Computed values

## V7Co (Im-3m)
DFT-r2SCAN results
density of electronic states g(E) within roughly 0.4 eV on either side of the Fermi level: 1.252 states/eV per atom

## FeCoSi (P-62m), neutral iron-on-cobalt antisite (Fe_Co), 27-atom supercell
AM05 results
density of electronic states g(E) within roughly 0.4 eV on either side of the Fermi level: 0.901 states/eV per atom
spin polarisation near the Fermi level: -54.81 %
net μ_spin per cell: 26.11 μ_B
maximum spin magnetic moment on a single atom: 2.384 μ_B

## La5AgPb3 (P63/mcm)
GAM results
density of electronic states g(E) within roughly 0.4 eV on either side of the Fermi level: 1.398 states/eV per atom

## Hf5Fe2Au (I4/mcm), neutral iron vacancy (V_Fe), 32-atom supercell
r2SCAN+rVV10 results
density of electronic states g(E) within roughly 0.4 eV on either side of the Fermi level: 0.842 states/eV per atom

## Y4ZnSe3 (I4/mmm), neutral yttrium vacancy (V_Y) (next to 5 Se and 1 Zn), 32-atom supercell
r2SCAN+SOC results
density of electronic states g(E) within roughly 0.4 eV on either side of the Fermi level: 0.487 states/eV per atom

## Au5Al (P-62m), neutral aluminum vacancy (V_Al), 36-atom supercell
DFT-r2SCAN results
density of electronic states g(E) within roughly 0.4 eV on either side of the Fermi level: 0.291 states/eV per atom

## Rh4CuAl5 (P4/mmm)
r2SCAN+rVV10 results
density of electronic states g(E) within roughly 0.4 eV on either side of the Fermi level: 0.239 states/eV per atom

## VOs (Pm-3m), neutral osmium vacancy (Vac_Os), 32-atom supercell
DFT-r2SCAN results
density of electronic states g(E) within roughly 0.4 eV on either side of the Fermi level: 0.816 states/eV per atom
spin polarisation near the Fermi level: 49.09 %
net μ_spin per cell: 11.14 μ_B
maximum spin magnetic moment on a single atom: 1.098 μ_B

## W2TiMoS8 (P3m1), substitutional vanadium impurity at the molybdenum site, 1 out of 4
HSE06+D3(BJ) results
density of electronic states g(E) within roughly 0.4 eV on either side of the Fermi level: 0.116 states/eV per atom

## LaRh6Ge4 (P-6m2), neutral germanium vacancy (V_Ge) (9-fold site), 33-atom supercell
DFT-PBEsol results
density of electronic states g(E) within roughly 0.4 eV on either side of the Fermi level: 0.571 states/eV per atom

## LaIr2Al3 (Cmcm), neutral aluminum self-interstitial (Al_i), 24-atom supercell
SOGGA results
density of electronic states g(E) within roughly 0.4 eV on either side of the Fermi level: 0.430 states/eV per atom

## Zr4ZnN3 (P63/mmc)
HISS results
density of electronic states g(E) within roughly 0.4 eV on either side of the Fermi level: 0.291 states/eV per atom

## Ta8Ge5 (R-3m)
r2SCAN+SOC results
density of electronic states g(E) within roughly 0.4 eV on either side of the Fermi level: 0.541 states/eV per atom

## α-dicobalt silicide, substitutional iron impurity at the silicon site (Fe_Si), 1 out of 8
DFT-HSE06 results
remark: doubtful: the cells may be in different spin or electronic states, so their differences needn't come from the stated change
density of electronic states g(E) within roughly 0.4 eV on either side of the Fermi level: 0.240 states/eV per atom
spin polarisation near the Fermi level: -1.62 %
net μ_spin per cell: 22.75 μ_B
maximum spin magnetic moment on a single atom: 3.260 μ_B

## Mg2NbRh4In (P4/mmm), neutral rhodium vacancy (V_Rh), 32-atom supercell
DFT-r2SCAN results
density of electronic states g(E) within roughly 0.4 eV on either side of the Fermi level: 0.364 states/eV per atom

## Ti3TaC2 (P63/mmc), neutral titanium-on-tantalum antisite (Ti_Ta), 48-atom supercell
r2SCAN+SOC results
density of electronic states g(E) within roughly 0.4 eV on either side of the Fermi level: 0.585 states/eV per atom

## Mo4Cr5 (I4/mmm), neutral Mo vacancy, 27-atom cell
DFT (LDA) results
density of electronic states g(E) within roughly 0.4 eV on either side of the Fermi level: 0.850 states/eV per atom

## HfAuAg (P4/nmm), substitutional nickel impurity at the gold site (Ni_Au), 1 out of 8
DFT-r2SCAN results
density of electronic states g(E) within roughly 0.4 eV on either side of the Fermi level: 0.398 states/eV per atom

## Zr3Co (Cmcm)
OFR2 results
density of electronic states g(E) within roughly 0.4 eV on either side of the Fermi level: 1.202 states/eV per atom

## C15 TiCo2
AM05 results
density of electronic states g(E) within roughly 0.4 eV on either side of the Fermi level: 1.426 states/eV per atom

## Ta3Ru (Fm-3m), substitutional iron impurity at the ruthenium site (Fe_Ru), 1 out of 8
DFT-PBEsol results
density of electronic states g(E) within roughly 0.4 eV on either side of the Fermi level: 0.661 states/eV per atom

## CaScZn4 (F-43m), substitutional silver impurity at the zinc site (Ag_Zn), 1 out of 16
DFT-HSE06 results
density of electronic states g(E) within roughly 0.4 eV on either side of the Fermi level: 0.424 states/eV per atom

## fluorite-type PtSn2 (Fm-3m)
DFT-PBEsol results
density of electronic states g(E) within roughly 0.4 eV on either side of the Fermi level: 0.363 states/eV per atom

## Y3AlN (110) (Cmcm), film 13.6 angstroms in thickness
DFT-r2SCAN results
density of electronic states g(E) within roughly 0.4 eV on either side of the Fermi level: 0.707 states/eV per atom

## C54-titanium disilicide, substitutional rhenium impurity at the silicon site (Re_Si), 1 out of 24
r2SCAN+SOC results
density of electronic states g(E) within roughly 0.4 eV on either side of the Fermi level: 0.380 states/eV per atom

## Ni5InTe (P4/mmm), neutral nickel-on-tellurium antisite (Ni_Te), 28-atom supercell
WC results
density of electronic states g(E) within roughly 0.4 eV on either side of the Fermi level: 1.102 states/eV per atom
spin polarisation near the Fermi level: -7.95 %
net μ_spin per cell: 0.815 μ_B
maximum spin magnetic moment on a single atom: 0.365 μ_B

## SrNiCuZn (R3m), substitutional lithium impurity at the zinc site (Li_Zn), 1 out of 8
vdW-DF2 results
density of electronic states g(E) within roughly 0.4 eV on either side of the Fermi level: 0.487 states/eV per atom

## ScCoP (Pnma), neutral hydrogen interstitial (H_i), 24-atom supercell
DFT-PBEsol results
density of electronic states g(E) within roughly 0.4 eV on either side of the Fermi level: 0.639 states/eV per atom

## AgAl5 (P-3m1), substitutional silicon impurity at the aluminum site (Si_Al) (site 1 of 3), 1 out of 20
DFT (LDA) results
density of electronic states g(E) within roughly 0.4 eV on either side of the Fermi level: 0.388 states/eV per atom

## Hf4Zr2TiN7 (R3m), substitutional carbon impurity at the nitrogen site (C_N) (site 4 of 7), C doping level: 4.76%
mTASK results
density of electronic states g(E) within roughly 0.4 eV on either side of the Fermi level: 0.284 states/eV per atom

## RhCo6Pt (P4/mmm), neutral rhodium vacancy (V_Rh), 32-atom supercell
DFT-r2SCAN results
density of electronic states g(E) within roughly 0.4 eV on either side of the Fermi level: 0.805 states/eV per atom
spin polarisation near the Fermi level: -67.05 %
net μ_spin per cell: 51.76 μ_B
maximum spin magnetic moment on a single atom: 2.101 μ_B

## ScAl2 (Cmmm)
DFT (LDA) results
density of electronic states g(E) within roughly 0.4 eV on either side of the Fermi level: 0.409 states/eV per atom